Simulation summary

crystal & symmetry & theory & result \\
\hline
Mn3LiRb4Br12 & Im-3m & HSE06 & theoretical band gap 0.00 eV \\
Cu3NdBa2O6 & P4/mmm & r2SCAN+U & largest spin moment within a sphere without 4f moments 0.59 μB \\